Calculated properties

We ran DFT-PBEsol on monoclinic ordered ZnS<sub>0.25</sub>Se<sub>0.75</sub> (Pm) and found that its lattice constant a is 6.455 Å, its lattice constant b is 3.931 Å, its lattice constant c is 6.807 Å, its density is 5.099 g/cm³, its mean distance to the nearest neighbour is 2.382 Å and its β of the conventional cell is 90.02 °.